According to HSEsol, the Mg2S5Zn3 (11-20) surface (R3m, rhombohedral) (7.7 Å film) has a VBM depth below vacuum of 6.9 eV. At the PBE0@PBE level, the (10-10) surface of hexagonal diamond (C) (13.1 Å film, hydrogen-capped) shows a VBM depth below vacuum of 3.8 eV. According to DFT-PBEsol, an atomically thin sheet of MoSeTe3W (remark: doubtful) has a VBM depth below vacuum of 5.1 eV. According to DFT-PBE, a neutral vacant gallium site (site 3 of 3) in a sheet of AlGa5Se6 (36-atom cell) (remark: doubtful) has a VBM depth below vacuum of 5.8 eV.